Calculated properties

Calculations on the interface of ZnCdSe (18.75% Zn) with Cd0.5Mg0.5S0.3125Se0.6875 (substrate: InP(001)) with HSE06 with spin–orbit coupling yield a conduction band offset (Cd0.5Mg0.5S0.3125Se0.6875 relative to Zn0.1875Cd0.8125Se) of 0.498 eV, a valence band offset (Zn0.1875Cd0.8125Se relative to Cd0.5Mg0.5S0.3125Se0.6875) of 0.525 eV, a theoretical energy gap of Zn0.1875Cd0.8125Se of 1.46 eV and a theoretical energy gap of Cd0.5Mg0.5S0.3125Se0.6875 of 2.48 eV.

Calculations on the interface of GaSb with Al0.875Ga0.125As0.1875Sb0.8125 (substrate: GaSb(001)) with HSE06 with spin–orbit coupling yield a conduction band offset (Al0.875Ga0.125As0.1875Sb0.8125 relative to GaSb) of 0.346 eV, a valence band offset (GaSb relative to Al0.875Ga0.125As0.1875Sb0.8125) of 0.475 eV, a theoretical energy gap of GaSb of 0.589 eV and a theoretical energy gap of Al0.875Ga0.125As0.1875Sb0.8125 of 1.41 eV.